{"compound": "Y2Mg3Zn2", "space_group": "C2/m", "method": "r2SCAN", "C44 [GPa]": 48.7, "C55 [GPa]": 19.8, "C66 [GPa]": 31.8, "C15 [GPa]": 6.3, "C25 [GPa]": 1.8, "C35 [GPa]": -11.5}